Simulation summary

Compound & Space group & System & observed & Method & Result \\
\hline
Li$_{6}$CSe & P-6m2 & at 6 GPa & - & DFT (r2SCAN) & atomic volume 11.6 Å3/atom \\
WMoS$_{4}$ & P-6m2 & uniaxial strain ε = +1% along [1-100] & - & PBE+D3(BJ) & static dielectric constant κ 12.3 \\
Pb$_{2}$SbF & P4/mmm & - & - & DFT-PBE & electronic DOS in a window of about ±0.2 eV centered on the Fermi energy 0.303 states/eV per atom; average Fermi velocity 5.213 10⁵ m/s \\
Al$_{2}$BN$_{3}$ & P3m1 & at 4 GPa & - & vdW-DF-cx & directionally averaged hole effective mass (harmonic mean) 0.819 m_0 \\
TiGeC$_{2}$ & P6$_{3}$mc & at 6 GPa & - & PET-OMAD-S (machine-learned potential) & atomic volume 12.1 Å3/atom \\
BaPbSn$_{2}$S$_{4}$ & C2/m & biaxial ε$_{∥}$ = +1%, (010) plane & - & DFT-PBEsol & longest center-to-vertex distance in the Pb coordination polyhedron 2.981 Å; strain perpendicular to the (010) plane -0.694 % \\
TeMoS$_{6}$ & P4/mmm & at 4 GPa & - & DFT (LDA) & calculated band-gap energy 0.00 eV \\
rhombohedral MnTl2C2O6 & No. 148 & - & - & PBE+U & atomic volume 17.4 Å3/atom \\
PdFePt$_{2}$Ni$_{4}$ & Pmmm & - & - & DFT-PBEsol & electronic DOS in a window of about ±0.2 eV centered on the Fermi energy 1.096 states/eV per atom; spin polarization around the Fermi energy -44.88 %; largest atomic spin magnetic moment 2.886 μB \\
Sc5In2N7 & C2/m & -2.25% biaxial strain in the (001) plane, other dimensions held & - & DFT (r2SCAN) & total energy per atom referenced to zero strain 21.03 meV per atom; average of the two in-plane principal stresses (tension taken as positive) -12.81 GPa \\
yttrium tantalate & I-4m2 & lattice parameters set to ScTaO$_{4}$ values & unstrained YTaO4 (phase not stated): optical gap 5.2 eV (luminescence excitation spectrum) & DFT-PBEsol & calculated band-gap energy 2.61 eV \\
Ta2NbPSe10 & Pmm2 & - & - & DFT-PBEsol & crystallographic density D$_{x}$ 6.023 g/cm3; ⟨d$_{NN}$⟩ 2.422 Å; cell parameter a 4.759 Å; length of lattice vector b 9.124 Å; c 8.098 Å; avg. 1NN shell distance (Se site) 2.493 Å \\